Calculated properties

Sn_Zn with added H near the a-Al2O3/a-InGaZn4O7 interface, 0.3 Å into the amorphous InGaZn4O7 from interface 1
functional: HSE06 hybrid DFT
remark: one site in one model; this method missed its lab check
isotropic part of the 119Sn hyperfine tensor at the atom with the largest spin, charge state +2: -16465.7 MHz